First-principles data

When beta-Mg₂P₂O₇ is calculated with DFT-r2SCAN, the mean electron effective mass is 0.47 m_e.
When Pb₅GeO₈ in P-1, #2 is calculated with r²SCAN+rVV10 (remark: doubtful), the mean electron effective mass is 1.36 m_e.